Calculated properties

crystal & symmetry & system & method & remark & e²qQ/h of ²⁷Al [MHz] & Voronoi spin population of the atom [electrons] \\
\hline
aluminium nitride & - & carbon incorporated on the nitrogen sublattice next to oxygen incorporated on the nitrogen sublattice, charge +1, spin 1/2, about C1 symmetry, nucleus: Al with 3 N at 1.88 to 1.90 Å and 1 C at 1.95 Å, 1.95 Å from the atom with the most spin & r²SCAN on HSE06 geometries & - & 3.54 & 0.003 \\
alpha-aluminium oxide & R-3c & hafnium incorporated on the aluminum sublattice next to the aluminum vacancy, charge +1, spin 3/2, about C1 symmetry, nucleus: Al with 6 O at 1.83 to 1.96 Å, 3.71 Å from the atom with the most spin & PBEsol on HSE06 geometries & the ground state is unsure & -2.68 & -0.007 \\